{"compound": "MoWRe2O12", "space_group": "No. 99", "method": "MACE-MPA-0 (machine-learned potential)", "remark": "doubtful: the cell and its end members may not have kept one structure", "energy of mixing from W3MoO12 and Re3MoO12 in the P4mm structure [meV/atom]": 4.142}